Calculated properties

CCC(C)CCHC(C)O/Ru(10-11) | rev-vdW-DF2 | shortest C–Ru bond length between adsorbate and surface 1.95 Å | largest C-C bond length inside the adsorbate 1.50 Å | carbon–oxygen bond length in the adsorbate 1.22 Å